Compound & Symmetry & Case & Method & Surface energy σ [J m⁻²] \\
\hline
Mg6SeS5 & C2/m & (10-1) surface & DFT-r2SCAN & 0.5 \\
La$_{2}$Te & I4/mmm & (112) facet & r²SCAN+rVV10 & 0.9 \\